Simulation summary

* SiO2 on Si(001) under 1.5% biaxial compression, Si atom (bonded to 4 O at 1.60 to 1.62 Å; bonded to the added O; 0.3 Å into the Si from the interface) at interstitial O (charge 0; 0.1 Å into the Si from the interface) in a stack: r²SCAN ΔSCF on HSE06 geometries (remark: atoms' shifts narrowly missed their lab check; one small model of the interface; the frozen core made Si's shifts 12% too large in test molecules) ΔBE(Si 2p) vs. the interior mean of defect-free Si 3.27 eV